La3PdGe3 [C2/m] by r2SCAN → mean La Bader volume 24.3 Å^3, mean Pd Bader volume 23.9 Å^3, mean Ge Bader volume 26.9 Å^3
Bi4 Pd3 Rh1 Sr2 [P4̄m2, no. 115] by r²SCAN+rVV10 → Sr-site Vzz -0.40 ×10²¹ V/m², quadrupole asymmetry parameter for strontium 0.40, Sr NQCC (absolute value) 2.97 MHz, position of the highest-frequency peak in the strontium NQR spectrum 0.488 MHz, Rh-site Vzz 0.93 ×10²¹ V/m², quadrupole asymmetry parameter for rhodium 0.00
HfZrZn2 [Fm-3m] by r2SCAN → heat of formation -0.28 eV per atom
Gd1 O4 Sr2 [Pbam, no. 55] by r2SCAN → Gd NQCC (absolute value) 479 MHz, position of the highest-frequency peak in the gadolinium NQR spectrum 263 MHz
La3Ni3Ge [C2/m] by r2SCAN → mean atoms-in-molecules (AIM) charge on La 1.19 e, mean atoms-in-molecules (AIM) charge on Ni -0.96 e, mean atoms-in-molecules (AIM) charge on Ge -0.69 e
Sc3AsP2 [P-3m1] by r2SCAN → optical reflectivity R at 450 nm 40 %, optical reflectivity R at 550 nm 43 %, optical reflectivity R at 633 nm 41 %, optical reflectivity R at 650 nm 41 %
Ba1 Ga2 Pt2 [Fddd, no. 70] by r2SCAN → Ba-site Vzz 10.5 ×10²¹ V/m², quadrupole asymmetry parameter for barium 0.53, Ba NQCC (absolute value) 59.7 MHz, position of the highest-frequency peak in the barium NQR spectrum 31.2 MHz, Ga-site Vzz -11.3 ×10²¹ V/m², quadrupole asymmetry parameter for gallium 0.66
Ca7RhN6 [Ibam] by r2SCAN → calculated direct gap Eg^dir 0.42 eV